1. Rb2AuBi (Cmcm): DFT-PBEsol compression modulus 14 GPa
2. monoclinic Y$_4$Ga$_5$Ge (C2/m): PET-MAD-S 1.6 (machine-learned potential) (remark: without LO-TO splitting) highest phonon wavenumber at q = 0 (without LO–TO splitting) 203 1/cm
3. Pt2S3 (R-3m), at 4.5 GPa: GFN1-xTB (tight binding) density of states N(E) averaged over approximately E$_F$ ± 0.2 eV 0.273 states/eV per atom
4. orthorhombic BaCaCdAs$_2$ (Cmc2$_1$): DFT-HSE06 calculated band gap 1.37 eV
5. ZnAlSbSe (R3m): PBEsol+U (remark: without LO-TO splitting) highest phonon wavenumber at q = 0 (without LO–TO splitting) 346 1/cm
6. trigonal Pb$_4$Zn$_4$S$_7$Se (P3m1): DFT-PBEsol formation energy from the elements -0.50 eV per atom
7. tetragonal LuBiO$_4$ (I4$_1$/a): DFT-HSE06 atomic volume 12.7 A^3/atom
8. cubic CrRh (Pm$\bar{3}$m): RPA@PBEsol (remark: doubtful: it includes the strain energy of another functional's geometry) energy difference ΔE with respect to the Pmma phase 140.3 meV/atom